r²SCAN gives Cu at the [1-100](11-23) STGB in hcp Ru (tilt axis [1-100], boundary plane (11-23)) (solute swapped for a Ru atom 1.7 Å from the plane of the boundary, one per 0.83 nm² of boundary area) (remark: this method missed its lab check) a segregation energy from substitutional solution in bulk ruthenium (negative when the solute is bound) of -0.44 eV.
r²SCAN gives Ti at the coincidence-site-lattice interface Ru(0001)/β-Si3N4(0001) (substituting for Ru 0.9 Å from the interface plane, one solute atom per 1.58 nm², matched at 25:3 surface cells, rotated by 30°, Si3N4 strained by 2.6% and 2.6%) (remark: not checked against measurements; an idealized interface, with no sites tried inside the Si3N4) a segregation energy from substitutional solution in bulk ruthenium (negative when the solute is bound) of -1.06 eV.
r²SCAN predicts that titanium segregated at the Ru(0001)∥N-terminated wz-AlN(000-1) coincidence interface (substituting for Ru 1.0 Å from the interface plane, one solute atom per 0.76 nm², matched at 4:3 surface cells, rotated by 30°, AlN strained by 0.5% and 0.5%) (remark: not checked against measurements; an idealized interface, with no sites tried inside the AlN) has a segregation energy from substitutional solution in bulk ruthenium (negative when the solute is bound) of -0.78 eV.